Compound	Symmetry	Case	Functional	Result
Sc5PtAu4	P4/mmm	(101) surface, 6.6 Å film	HSE03	calculated Eg 0.0 eV
YSbS3	P21/m	(010) surface, 10.1 Å film	DFT-PBEsol	VBM depth below vacuum 4.9 eV